Computed values

## La2GeB2O8 (#60)
DFT-r2SCAN results
electron density-of-states effective mass: 1.2 m0
NC (300 K): 3.3e+19 cm⁻³
energy separation between the two lowest conduction bands: 0.00 eV
mh: 3.7 m0
valence-band density-of-states effective mass: 5.1 m0
300 K effective density of valence-band states NV: 2.9e+20 cm⁻³

## BeRbCsCl4 (#11)
r2SCAN+rVV10 results
electron density-of-states effective mass: 0.41 m0
NC (300 K): 6.6e+18 cm⁻³
energy separation between the two lowest conduction bands: 0.95 eV
mh: 2.6 m0
valence-band density-of-states effective mass: 5.7 m0
300 K effective density of valence-band states NV: 3.4e+20 cm⁻³

## C3H2F3N3S (#14)
r2SCAN+rVV10 results
electron density-of-states effective mass: 15 m0
NC (300 K): 1.4e+21 cm⁻³
energy separation between the two lowest conduction bands: 0.00 eV
mh: 8.6 m0
valence-band density-of-states effective mass: 13 m0
300 K effective density of valence-band states NV: 1.2e+21 cm⁻³

## GaTlK2O4 (#82)
DFT-r2SCAN results
electron density-of-states effective mass: 0.45 m0
NC (300 K): 7.5e+18 cm⁻³
energy separation between the two lowest conduction bands: 4.69 eV
mh: 2.3 m0
valence-band density-of-states effective mass: 2.3 m0
300 K effective density of valence-band states NV: 8.9e+19 cm⁻³

## TaVFe2Sb2 (Pm)
DFT-r2SCAN results
electron density-of-states effective mass: 0.30 m0
NC (300 K): 4.1e+18 cm⁻³
splitting between the lowest CB and the next like-spin CB: 0.11 eV
separation between Ec↑ and Ec↓: 0.60 eV
mh: 1.1 m0
valence-band density-of-states effective mass: 1.2 m0

## MgHg2S3 (Imm2)
r2SCAN+rVV10 results
electron density-of-states effective mass: 0.13 m0
NC (300 K): 1.2e+18 cm⁻³
energy separation between the two lowest conduction bands: 2.99 eV
mh: 0.67 m0
valence-band density-of-states effective mass: 1.1 m0
300 K effective density of valence-band states NV: 3.1e+19 cm⁻³

## AuKCs2F6 (#225)
DFT-r2SCAN results
electron density-of-states effective mass: 24 m0
NC (300 K): 2.9e+21 cm⁻³
splitting between the lowest CB and the next like-spin CB: 0.00 eV
valence-band density-of-states effective mass: 35 m0
300 K effective density of valence-band states NV: 5.2e+21 cm⁻³
separation of the two highest valence bands in the VBM spin channel: 0.00 eV

## Cd2Tl3I7 (#55)
r2SCAN+rVV10 results
electron density-of-states effective mass: 0.29 m0
NC (300 K): 4e+18 cm⁻³
energy separation between the two lowest conduction bands: 0.73 eV
mh: 0.90 m0
valence-band density-of-states effective mass: 1.5 m0
300 K effective density of valence-band states NV: 4.8e+19 cm⁻³

## Nb2Ca2O7 (#227)
DFT-r2SCAN results
electron density-of-states effective mass: 1.2 m0
NC (300 K): 3.1e+19 cm⁻³
energy separation between the two lowest conduction bands: 0.00 eV
mh: 2.8 m0
valence-band density-of-states effective mass: 5.1 m0
300 K effective density of valence-band states NV: 2.9e+20 cm⁻³

## C7H10N2O5 (#4)
r2SCAN+rVV10 results
electron density-of-states effective mass: 13 m0
NC (300 K): 1.2e+21 cm⁻³
energy separation between the two lowest conduction bands: 0.00 eV
mh: 5.1 m0
valence-band density-of-states effective mass: 5.3 m0
300 K effective density of valence-band states NV: 3e+20 cm⁻³

## RbEu2F7 (Cmmm)
DFT-r2SCAN results
electron density-of-states effective mass: 25 m0
NC (300 K): 3.2e+21 cm⁻³
splitting between the lowest CB and the next like-spin CB: 0.00 eV
separation between Ec↑ and Ec↓: 0.07 eV
valence-band density-of-states effective mass: 26 m0
300 K effective density of valence-band states NV: 3.4e+21 cm⁻³

## LiK5Ge2O7 (#14)
DFT-r2SCAN results
electron density-of-states effective mass: 0.46 m0
NC (300 K): 8e+18 cm⁻³
energy separation between the two lowest conduction bands: 0.57 eV
mh: 20 m0
valence-band density-of-states effective mass: 12 m0
300 K effective density of valence-band states NV: 1.1e+21 cm⁻³

## NaCrS2O8 (#147)
r2SCAN+U results
electron density-of-states effective mass: 25 m0
NC (300 K): 3.1e+21 cm⁻³
splitting between the lowest CB and the next like-spin CB: 0.00 eV
separation between Ec↑ and Ec↓: 0.76 eV
mh: 9.5 m0
valence-band density-of-states effective mass: 9.5 m0

## C15H6BrNO3 (P-1)
r2SCAN+rVV10 results
electron density-of-states effective mass: 3.8 m0
NC (300 K): 1.9e+20 cm⁻³
energy separation between the two lowest conduction bands: 0.14 eV
mh: 2.7 m0
valence-band density-of-states effective mass: 3.4 m0
300 K effective density of valence-band states NV: 1.6e+20 cm⁻³

## AgTeO3 (#11)
DFT-r2SCAN results
electron density-of-states effective mass: 2.3 m0
NC (300 K): 9e+19 cm⁻³
energy separation between the two lowest conduction bands: 0.89 eV
mh: 3.8 m0
valence-band density-of-states effective mass: 5.3 m0
300 K effective density of valence-band states NV: 3e+20 cm⁻³

## C10H6O4N4 (#69)
r2SCAN+rVV10 results
electron density-of-states effective mass: 4.2 m0
NC (300 K): 2.1e+20 cm⁻³
energy separation between the two lowest conduction bands: 0.18 eV
mh: 2.0 m0
valence-band density-of-states effective mass: 2.6 m0
300 K effective density of valence-band states NV: 1.1e+20 cm⁻³